Computed values

Task: estimate the r²SCAN result for NbAl3 (I4/mmm) (D022, uniaxial [100] tension under a fixed hydrostatic tension of 2 GPa, all other stress components relaxed, stress and strain taken as increments from the hydrostatic state) (remark: past the first instability in r2SCAN).
Answer: d(Nb–Al) of the most stretched bond at tensile strain ε = 15% 3.114 Å, d(Nb–Al) of the most stretched bond at tensile strain ε = 15.7% 3.127 Å, d(Nb–Al) of the most stretched bond at tensile strain ε = 16.2% 3.138 Å, d(Nb–Al) of the most stretched bond at tensile strain ε = 16.9% 3.150 Å and d(Nb–Al) of the most stretched bond at tensile strain ε = 17.5% 3.165 Å